- CaZnMn4Se8 (F-43m): PW91 (remark: not the ground state) total magnetic moment per atom 1.13 Bohr magnetons per atom
- 1T-FeCl2 (P-3m1), sheet, 3 layers: DFT-LDA total magnetic moment per atom 1.33 Bohr magnetons per atom